Simulation summary

r2SCAN meta-GGA run on IrLuMg2 in Cmcm, (041) surface plane finished: workfunction = 3.0 eV
r2SCAN meta-GGA run on Sr3Ta2O8 in C2/c finished: formation energy = -3.2 eV atom⁻¹
r2SCAN meta-GGA run on La2NiO6Zn in R-3 finished: atomic volume = 12 A^3/atom
r2SCAN+rVV10 run on Cr5S8 in C2/m finished: formation energy = -1.0 eV atom⁻¹